Simulation summary

beta-Ga₂O₃, substitutional Sr impurity at the Ga site, Ga_oct site, defect charge -1; r²SCAN; on-site force constant of Sr (softest direction): 11.0 eV/Å²; on-site force constant of Sr (intermediate direction): 16.3 eV/Å²; on-site force constant of Sr (stiffest direction): 19.0 eV/Å²